When Heusler MnCo2Si is calculated with r²SCAN, the near-Fermi-level density of states (DOS, window half-width ≈ 0.2 eV) is 0.282 states/eV per atom, the average band velocity magnitude at EF is 5.630 10⁵ m/s, the spin polarisation in the vicinity of the Fermi level is 99.27 %, the VRH shear modulus G is 128.0 GPa, the Hill-averaged Young's modulus is 325.7 GPa and the elastic stiffness coefficient c11 is 352.6 GPa.
We ran PET-OMat-S (machine-learned potential) on PbSnSbBi [R3m, #160] (at 1.5 GPa) and found that its V/N is 31.4 Å³ per atom.
We ran r²SCAN on a sheet of TaWS4 (remark: without LO-TO splitting) and found that its top zone-centre optical mode is 404 cm^-1.
When ScVAlAs [Pm, #6] is calculated with PBEsol, the enthalpy of formation is -0.42 eV atom⁻¹.
When ordered BaHf0.5Zr0.5O3 [Fm-3m, #225] (+1% biaxial strain in the (001) plane) is calculated with PBEsol, the calculated Eg^dir is 3.193 eV.
When SrPd2AsBi [I4mm, #107] is calculated with r²SCAN, the enthalpy of formation is -0.70 eV atom⁻¹.
We ran PBEsol on PtPdSi2 [P2_1/m, #11] (+1.2% uniaxial strain along [001]) and found that its largest Pt–ligand distance in the first coordination shell is 2.934 Å and its ⟨ε⊥⟩ is -0.432 %.
We ran PW91 on RuCoAl2 [Fm-3m, #225] and found that its near-Fermi-level density of states (DOS, window half-width ≈ 0.2 eV) is 0.509 states/eV per atom and its average band velocity magnitude at EF is 4.714 10⁵ m/s.
When ordered Ba0.5Sr0.5GeO3 [P4/mmm, #123] is calculated with r²SCAN, the elastic stiffness coefficient c33 is 299.9 GPa and the elastic stiffness coefficient c44 is 162.6 GPa.
We ran r2SCAN0 on ordered In0.5Ga0.5Sb [P3m1, #156] (remark: doubtful: the run may have ended in a false, metastable or unconverged electronic or spin state) and found that its calculated Eg^dir is 0.344 eV. In the lab, In0.5Ga0.5Sb (alloy, F-43m) shows a band gap of 0.34 eV.
We ran CHGNet 0.3.0 (machine-learned potential) on ordered HgS0.5Se0.5 [P-4m2, #115] and found that its VRH shear modulus G is 5.90 GPa, its Hill-averaged Young's modulus is 16.96 GPa, its elastic stiffness coefficient c11 is 52.85 GPa, its elastic stiffness coefficient c12 is 38.01 GPa, its elastic stiffness coefficient c13 is 42.51 GPa and its elastic stiffness coefficient c33 is 48.80 GPa.
We ran PBE0 on Tl2LiInCl6 [P-3m1] (at 2 GPa) and found that its calculated bandgap is 5.28 eV.